DFT results

According to r2SCAN, ordered Si0.125Ge0.875 (space group R3, No. 146) has a volume per atom of 20.4 Å³/atom.
At the SevenNet-0+D3(BJ) (machine-learned potential) level, Zn-site Cu (site 2 of 2) in ordered Hg0.25Cd0.25Zn0.5S (space group P3m1, No. 156) (1 of 8 replaced) shows an energy of substitution of 1.40 eV.
According to r²SCAN+rVV10, a neutral vacancy on the Mo sublattice in A15 Mo3Al (cell size N_atoms = 32) has a density of states within about 0.4 eV of the Fermi energy of 0.537 states/eV per atom.
According to LDA, the (11-20) surface of Mg3SSe2 (space group P3m1) (8.3 Å film) has a calculated bandgap of 2.78 eV.
According to PET-OMat-S (machine-learned potential), a neutral S vacancy (next to 2 Mo and 1 Re) in a sheet of MoReS4 (36-atom cell, from the pure elements) has a defect formation enthalpy ΔHf of 1.46 eV.
According to rev-vdW-DF2, a neutral I antisite on the As site in MoAsI (space group P63mc, No. 186) (cell size N_atoms = 24) has a mean outward NN displacement Δr around the defect of 0.199 Å and a max. displacement of host atoms of 0.246 Å.
According to PBE, PdPtSbBi (space group P3m1, No. 156) has a lattice constant a of 4.273 Å and a lattice constant c of 5.664 Å.
According to MACE-MPA-0 (machine-learned potential), a neutral Ga antisite on the P site (site 1 of 5) in GaB4P5 (space group Cm, No. 8) (vs. pure elements, 30 atoms/cell) has a defect formation enthalpy ΔHf of 1.62 eV.
According to PBE0+D3(BJ), the (010) surface of GeSiO4 (space group P21/c) (8.7 Å film) has a calculated bandgap of 5.42 eV.
At the PET-OMAD-S (machine-learned potential) level, Hf4C3N (space group Pm-3m, No. 221) shows a formation energy referenced to the Fm-3m phases of HfN and HfC of -65.21 meV atom⁻¹.
According to r2SCAN, rock salt PbS(110) surface (film thickness 10.6 Å) (remark: doubtful: it includes the strain energy of another functional's geometry) has a surface energy γ of 0.56 J/m^2.
At the PBEsol level, a (010) slab of tungsten phosphide WP2 (space group Cmc21, No. 36) (film thickness 16.7 Å) shows a mean nearest-neighbour (NN) spacing of 2.271 Å, a geometric slab thickness excluding atomic radii of 15.72 Å and a minimum interatomic distance of 2.146 Å.